First-principles data

Calculations on MgCd2SeTe2 [P3m1] with hybrid DFT (HSE06) yield a computed VBM–CBM gap of 1.33 eV. Calculations on In5P2AsBi2 [Cm] with HSEsol yield a computed VBM–CBM gap of 0.00 eV. With GW (G0W0 from PBE), we obtain for trigonal CdBeSSe [P3m1, No. 156] a computed VBM–CBM gap of 1.95 eV. Calculations on cubic CaTiO3 [Pm-3m, No. 221] with GW (G0W0 from PBE) yield a computed VBM–CBM gap of 3.44 eV. Experimentally, CaTiO3 (perovskite, Pnma) has a band gap of 3.5 eV (approximate). Calculations on rock salt PbTe [Fm-3m, No. 225] with HSE06@PBE yield a computed VBM–CBM gap of 0.98 eV. In experiments on it, the band gap is 0.29 eV (NaCl type, at L). With PBEsol+D3(BJ), we obtain for a two-dimensional structure of Bi5SbTe9 (-1% biaxial strain in its plane) a computed VBM–CBM gap of 1.01 eV. With HSE06@PBE, we obtain for trigonal ordered In0.75Ga0.25Se0.75S0.25 [P3m1, No. 156] (+2.25% biaxial strain in the (0001) plane, other dimensions held) a computed VBM–CBM gap of 0.73 eV. Calculations on rhombohedral ordered LiTa0.5Nb0.5O3 [R3, No. 146] (+2% biaxial strain in the (0001) plane) with DFT-PBEsol yield a computed VBM–CBM gap of 3.42 eV. With GW (G0W0 from PBE), we obtain for InAlN2 [P3m1] (at 4.5 GPa) a computed VBM–CBM gap of 1.84 eV. In the lab, Al0.5In0.5N (alloy, wurtzite, P63mc) shows an optical gap of 2.56 eV (film, sputtered on sapphire, degenerate n-type 10^20-10^21 cm-3, Burstein-Moss shifted). Calculations on C15 LaNi2 [Fd-3m] (-1.5% biaxial strain in the (001) plane) with WC yield a computed VBM–CBM gap of 0.00 eV. Measurements on unstrained LaNi2 (phase not stated) find a band gap of 0 eV (a metal, no gap). Calculations on tetragonal ordered Ge0.25Si0.75O2 [P-4, No. 81] (+2.4% biaxial strain in the (001) plane, other dimensions held) with HSE06@PBE yield a computed VBM–CBM gap of 6.98 eV. With optB88-vdW, we obtain for PbF4 [I4/mmm] (at 2 GPa) a computed VBM–CBM gap of 2.13 eV.